formula; space group; system; method; remark; energy relative to the Fm-3m ordering [meV per atom]
Pd2AuTl; No. 131; -; WC; doubtful: it includes the strain energy of another functional's geometry; 30.54
Ba2ScBiO6; No. 123; P4/mmm order with 67% unlike pairs; DFT (PBEsol); -; 36.62
Ir2ZnAl; P4/mmm; -; MACE-MPA-0 (machine-learned potential); -; 28.20
Sr2HgGe; P4/mmm; P4/mmm order with 33% unlike pairs; LDA (VWN); doubtful: it includes the strain energy of another functional's geometry; 62.37
Cs2NaScCl6; P4/mmm; P4/mmm order with 67% unlike pairs; r²SCANh; doubtful: it includes the strain energy of another functional's geometry; 41.76
FeRh2In; No. 221; -; SOGGA; doubtful: it includes the strain energy of another functional's geometry; -8.750
K2TaAlO6; No. 123; P4/mmm order with 33% unlike pairs; MACE-MPA-0 (machine-learned potential); -; 23.02
ordered Mg0.5Zn0.5Pd; No. 123; P4/mmm order with 33% unlike pairs; HSE06 hybrid DFT; doubtful: it includes the strain energy of another functional's geometry; 8.527
VRu2Ga; No. 221; -; vdW-DF-cx; doubtful: it includes the strain energy of another functional's geometry; 35.25
Cs2LuInI6; No. 123; P4/mmm order with 67% unlike pairs; r2SCAN meta-GGA; -; 38.13
VCo2Ga; No. 123; P4/mmm order with 67% unlike pairs; RPA@PBEsol; doubtful: it includes the strain energy of another functional's geometry; 142.7
Rh2AgGe; No. 123; P4/mmm order with 33% unlike pairs; HSE06 hybrid DFT; doubtful: it includes the strain energy of another functional's geometry; -106.7
ordered Ni3Si0.5Ge0.5; No. 123; P4/mmm order with 33% unlike pairs; mBEEF; doubtful: it includes the strain energy of another functional's geometry; -6.286
Ba2LuBiO6; P4/mmm; P4/mmm order with 67% unlike pairs; r2SCAN meta-GGA; -; 36.34
K2ZrPoO6; No. 123; P4/mmm order with 33% unlike pairs; TPSS; doubtful: it includes the strain energy of another functional's geometry; 57.61
ScCo2Sn; No. 123; P4/mmm order with 33% unlike pairs; MACE-MPA-0 (machine-learned potential); -; 191.0
ordered CsCd0.5Zn0.5F3; No. 123; P4/mmm order with 33% unlike pairs; r2SCAN meta-GGA; -; 15.53
HfAgF6; No. 123; P4/mmm order with 33% unlike pairs; r²SCAN-L; doubtful: it includes the strain energy of another functional's geometry; 72.69
Ba2MgWO6; No. 123; P4/mmm order with 67% unlike pairs; RPA@r²SCAN; -; 100.8
MgNi2Ga; No. 221; -; SOGGA; doubtful; 2.187
Cs2AgBiCl6; No. 123; P4/mmm order with 67% unlike pairs; DFT-LDA; doubtful: it includes the strain energy of another functional's geometry; 40.27